Calculations on Pt2NiAl3 in P-4m2 (at 8 GPa) with LAK yield a calculated band gap of 0.00 eV. With HSE06+D3, we obtain for C12H10I2ZnN2O4 in P-1 a calculated band gap of 2.41 eV. With SCAN+rVV10, we obtain for Nb2Se5 in C2/m a calculated band gap of 0.00 eV. With hybrid DFT (HSE06), we obtain for PtCd7 in Fm-3m a calculated band gap of 0.00 eV. With hybrid DFT (HSE06), we obtain for Y6AsS4 in Cmcm a calculated band gap of 0.00 eV. With DD-r2SCANH, we obtain for C4H12CuN2O4 in P21/c a calculated band gap of 7.14 eV. Calculations on B2Sc3N4P in I-4m2 with evGW0@r2SCAN yield a calculated band gap of 1.34 eV. Calculations on Au3In2 in Fddd with MS2 yield a calculated band gap of 0.00 eV. Calculations on BaSrTi2Sn4O12 in I4mm (+2% biaxial strain parallel to (001), zero out-of-plane strain) with hybrid DFT (HSE06) yield a calculated band gap of 2.46 eV. Calculations on SrAg2Hg6 in Immm (in the unit cell of SrMg2Hg6) with hybrid DFT (HSE06) yield a calculated band gap of 0.00 eV. With HISS, we obtain for In6AlPSb6 in Imm2 a calculated band gap of 0.56 eV. With hybrid DFT (HSE06), we obtain for Na2CN2 in C2/m ((001) biaxial strain, ε = -1%) (remark: doubtful: the differences between the cells may be largely numerical noise or rounding) a calculated band gap of 4.24 eV. With DFT (r2SCAN), we obtain for Au2CuGa in Fm-3m a calculated band gap of 0.00 eV. Calculations on SrBiO3 in P21/c (+3% biaxial strain in the (010) plane, other dimensions held) with hybrid DFT (HSE06) yield a calculated band gap of 1.13 eV. Calculations on Pb2CdSnTe4 in Cmme with hybrid DFT (HSE06) yield a calculated band gap of 0.00 eV. With DFT (r2SCAN), we obtain for ZnGa2SnO6 in R3 (+1% uniaxial strain along [11-20]) a calculated band gap of 2.45 eV. With M06-SX, we obtain for Mg2SnZnO4 in P2/m (under an applied pressure of 8 GPa) a calculated band gap of 1.12 eV. Calculations on MgY2S3 in P-3m1 with PBEsol+SOC yield a calculated band gap of 0.00 eV. With HISS, we obtain for C8H16N2O8S2 in P-1 (ε_[001] = -1.5%, uniaxial) a calculated band gap of 5.42 eV. With DFT (LDA), we obtain for LiYTi2O6 in R3 (ε_[11-20] = -0.5%, uniaxial) a calculated band gap of 3.16 eV. With r2SCAN+D3(BJ), we obtain for C18H8N4O2 in C2/m (under an applied pressure of 1 GPa) a calculated band gap of 1.61 eV. With hybrid DFT (HSE06), we obtain for TiIrCu4 in F-43m ((001) biaxial strain, ε = +2.4%) a calculated band gap of 0.00 eV. Calculations on ScCr2Ge2 in I4/mmm ((001) biaxial strain, ε = -1%) with hybrid DFT (HSE06) yield a calculated band gap of 0.00 eV. With TM, we obtain for ZrTa2Fe3 in P4/mmm (in the ferromagnetic phase) a calculated band gap of 0.00 eV.